Computed values

Ir (0001) [R-3m], 13.3 Å thick film
functional: HSE06
remark: doubtful
electron work function: 5.4 eV
measured: Ir (fcc, Fm-3m): work function = 5.27 eV

BaSi2 (10-11) [P6/mmm], 8.7 Å thick film
functional: PBEsol
electron work function: 3.2 eV

Au8Al (100) [C2/m], 13.2 Å thick film
functional: r2SCAN
electron work function: 4.9 eV

SrAu2AgGe [Imm2], (100) surface, 8.8 Å film
functional: r2SCAN
electron work function: 3.7 eV

AuSn (100) [Pnma], 13.0 Å thick film
functional: PBEsol
electron work function: 4.4 eV

Mg2LaZn2, film, in (100) orientation,, thickness ≈ 9 Å, indices referred to the ordered cell, Sc substituted for the outermost La
functional: HISS
electron work function: 3.6 eV

ReO3 (10-10) [P6/mmm], 9.3 Å thick film
functional: vdW-DF-cx
electron work function: 6.5 eV
measured: ReO3 (Pm-3m): work function = 6.75 eV (film, polycrystalline)

Pt3Ni7 (110) [Pmm2], 8.4 Å thick film
functional: LDA
electron work function: 5.4 eV

TiNb2Mo (110) [Fm-3m], 4.5 Å thick film
functional: r2SCAN
electron work function: 4.4 eV

BaAu (100) [Pnma], 16.5 Å thick film
functional: HSE06
electron work function: 2.0 eV

LaRhSi2 (001) [Cmcm], 4.2 Å thick film
functional: SOGGA
electron work function: 3.8 eV

HfWSi (100) [Pnma], 13.8 Å thick film
functional: mBEEF
electron work function: 3.3 eV